1. Co2AlPb2 (space group P-3m1): MACE-MPA-0 (machine-learned potential) (remark: doubtful: it relaxed to a cell whose proportions differ from the given one's by over 8%) mean atomic volume 21 Å^3/atom